Computed values

| Crystal | Symmetry | System | Method | Remark | Result |
|---|---|---|---|---|---|
| Pd3Pt | P63/mmc | - | DFT-r2SCAN | - | crystal density 14.13 g cm⁻³; nearest-neighbor distance averaged over all atoms 2.737 angstrom; unit cell dimension a 5.485 angstrom; c 4.640 angstrom; ⟨d⟩ from the Pt site to its 12 NNs 2.775 angstrom |
| SO₃ | P2₁/c | (001)-plane biaxial strain: +3% | HSE06+D3(BJ) | - | photon energy at which the absorption coefficient reaches 10 μm⁻¹ 8.276 eV; optical reflectivity at a wavelength of 589 nm 5.539 %; refractive index n (λ = 589 nm) 1.616; absorption index k at 589 nm 0.000; refractive index n (λ = 193 nm) 1.786; absorption index k at 193 nm 0.000 |
| MgHg₃S₄ | C2/m | - | DFT-r2SCAN | - | ΔHf -0.46 eV/atom |
| CuInO2 | C2 | - | DFT-PBEsol | - | density of states within about 0.2 eV of the Fermi energy 0.393 states/eV per atom |
| Hf4IrNi3 | R-3m | on the lattice of Ti4IrNi3 | DFT-r2SCAN | - | density of states within about 0.2 eV of the Fermi energy 0.808 states/eV per atom |
| C₂H₂BClF₃N | P1̄ | 1.5 GPa | DFT (LDA) | doubtful | harmonic average of the effective mass of holes over crystal directions 4.100 m0 |
| Co₃Pd₂Ni₃ | P3m1 | - | MACE-MPA-0 (machine-learned potential) | - | bulk modulus 192 GPa |
| TiPd3Au2 | Cmmm | - | DFT-r2SCAN | - | ΔHf -0.46 eV/atom |
| Sn₅SSe₃Te | I4mm | - | r2SCANh | doubtful | calculated energy gap 0.39 eV |
| C₁₁H₁₇NS₃ | P1 | - | HSE06+D3 | doubtful | electron band mass 5.52 m0 |
| Sc₃Cu₂Hg | P4/mmm | - | DFT-PBEsol | - | bulk modulus 95 GPa |
| SrCo₂GeP | Cm | - | N12 | - | calculated energy gap 0.00 eV |
| NiRe₂O₈ | P3̄ | UUD spin structure | DFT-HSE06 | - | net spin moment 0.06 μ_B/atom |
| Zn₂Cd₃Hg₃Se₂Te₆ | P1 | - | DFT-r2SCAN | - | harmonic average of the effective mass of holes over crystal directions 0.135 m0 |
| Cu₄CdHgSn₂Se₄Te₄ | Amm2 | - | PET-OMat-S (machine-learned potential) | - | bulk modulus 47 GPa |
| Pd₅Al | Cmmm | - | PET-OMat-S (machine-learned potential) | - | G_Hill 46.16 GPa; VRH Young's modulus 126.5 GPa; Poisson's ratio (Voigt–Reuss–Hill average) 0.370; longitudinal wave speed cL in a polycrystal 4.664 km/s; polycrystalline shear wave velocity 2.116 km/s; Debye characteristic temperature from elastic data 287.9 K |